DFT results

Compound, Case, Functional, Remark, Result
fluorinated m-HfO₂(001) with 7.6 bridging F/nm², "Cl atom (bonded to Cl) of intact adsorbed Cl2, at a coverage of 0.95/nm²", PBEsol ΔSCF on r2SCAN+rVV10 geometries, "its lab check passed, but had no case like this; one of several forms of this termination; the surface is metastable, as it has a lower form; less sure, as electrons probably drifted into a level that the hole pulls down", "Cl 2p3/2 core ionization energy (relative to the vacuum level of the surface with no adsorbate, calibrated using one experimental peak) 205.74 eV"
"Si0.5Ge0.5(100)-(2×1), with one Cl on each dimer atom", "surface Cl atom (bonded to Ga of the adsorbate; 0.6 Å below the adsorbate-free surface's top heavy atom) beside reacted GaEt3 (split into C4H10ClGa (with Cl from the slab, on Cl) and C2H5 (on Ge)), coverage 0.82 per nm²", PBEsol ΔSCF on r2SCAN+rVV10 geometries, "its lab check passed, but had no case like this; one random arrangement of the alloy; other products may be lower", "Cl 2p3/2 core ionization energy (relative to the vacuum level of the surface with no adsorbate, calibrated using one experimental peak) 203.73 eV"
bare Ir(111), "Cl atom (in Cl3Ti; bonded to Ti, and to Ir of the surface; one of 2 alike) of the adsorbed product of the step TiCl4 → TiCl3* + Cl*, coverage 0.98 per nm²", r2SCAN ΔSCF on r2SCAN+rVV10 geometries, "its lab check passed, but had no case like this; the product may have lower forms", "Cl 2p3/2 BE (vs. EF, one-point calibration to experiment) 198.59 eV"
α-cristobalite SiO2(101) with 4.9 single silanols per nm², "Cl atom (in Cl2HOV; bonded to V; one of 2 alike) of the adsorbed product of the step O-VCl3* + H2O + H2O → O-VCl2(OH)* + HCl + H2O (earlier: VCl4 binds at O-H and loses Cl as HCl), coverage 0.61 per nm²", PBEsol ΔSCF on r2SCAN+rVV10 geometries, "its lab check passed, but had no case like this; the product may have lower forms", "Cl 2p3/2 core ionization energy (relative to the vacuum level of the surface with no adsorbate, calibrated using one experimental peak) 204.52 eV"
bare GaN(10-10), "Cl atom (bonded to Hf, and to Ga of the surface; one of 4 alike) of intact adsorbed HfCl4, coverage 1.01 per nm²", r2SCAN ΔSCF on r2SCAN+rVV10 geometries, "its lab check passed, but had no case like this", "Cl 2p3/2 core ionization energy (relative to the vacuum level of the surface with no adsorbate, calibrated using one experimental peak) 204.18 eV"
"fluorinated wurtzite ZnO(10-10), with 11.9 F per nm²", "Cl atom (in Cl3Ti; bonded to Ti; one of 2 alike) of reacted TiCl4 (split into Cl3Ti (on F, O and Zn) and Cl (on Zn)), coverage 0.75 per nm²", PBEsol ΔSCF on r2SCAN+rVV10 geometries, "its lab check passed, but had no case like this; the surface is metastable, as it has a lower form; other products may be lower", "Cl 2p3/2 core ionization energy (relative to the vacuum level of the surface with no adsorbate, calibrated using one experimental peak) 205.30 eV"
clean anatase-TiO₂(101) slab, "Cl atom (bonded to Al, and to Ti of the surface; one of 2 alike) of intact adsorbed AlCl3, at a coverage of 0.86/nm²", PBEsol ΔSCF on r2SCAN+rVV10 geometries, "its lab check passed, but had no case like this", "Cl 2p3/2 core ionization energy (relative to the vacuum level of the surface with no adsorbate, calibrated using one experimental peak) 204.45 eV"
clean TiN(100), "Cl atom (bonded to Si, and to Ti of the surface; Cl-Si 2.35 Å, Cl-surface Ti 2.52 Å; one of 2 alike) of intact adsorbed SiMeCl3, at a coverage of 0.86/nm²", RPBE ΔSCF on r2SCAN+rVV10 geometries, "its lab check passed, but had no case like this; at best metastable, as a reacted form is lower", "Cl 2p3/2 BE (vs. EF, one-point calibration to experiment) 199.49 eV"
"(OH + H)/Si(100)-(2×1) (one pair per dimer, all OH on one side of the row)", "Cl atom (bonded to Nb; Cl-Nb 2.27 Å) of intact adsorbed NbCl5, at a coverage of 0.85/nm²", PBEsol ΔSCF on r2SCAN+rVV10 geometries, "its lab check passed, but had no case like this; the surface is metastable, as it has a lower form; less sure, as electrons probably drifted into a level that the hole pulls down", "Cl 2p3/2 core ionization energy (relative to the vacuum level of the surface with no adsorbate, calibrated using one experimental peak) 203.61 eV"
bare Ta(110) slab, "Cl atom (in Cl3W; bonded to W, and to 3 Ta of the surface; one of 3 alike) of the adsorbed product of the step WCl4* → WCl3* + Cl* (earlier: WCl5 dissociates at its bond to Cl), at a coverage of 0.81/nm²", RPBE ΔSCF on r2SCAN+rVV10 geometries, "its lab check passed, but had no case like this; the product may have lower forms", "Cl 2p3/2 BE (vs. EF, one-point calibration to experiment) 200.12 eV"
bare Rh(111) slab, "Cl atom (bonded to W, and to 2 Rh of the surface; one of 2 alike) of intact adsorbed WCl6, at a coverage of 1.01/nm²", RPBE ΔSCF on r2SCAN+rVV10 geometries, "its lab check passed, but had no case like this; at best metastable, as a reacted form is lower", "Cl 2p3/2 BE (vs. EF, one-point calibration to experiment) 199.11 eV"
hydroxylated MgO(111) (13.1 bridging OH/nm²), "Cl atom (no bond to the surface; accepting 3 H bonds from O; one of 2 alike) of reacted SiH2Cl2 (split into SiH2 (on O) and 2 × Cl (with no bond to the surface)), at a coverage of 1.09/nm²", PBEsol ΔSCF on r2SCAN+rVV10 geometries, "its lab check passed, but had no case like this; other products may be lower", "Cl 2p3/2 core ionization energy (relative to the vacuum level of the surface with no adsorbate, calibrated using one experimental peak) 200.29 eV"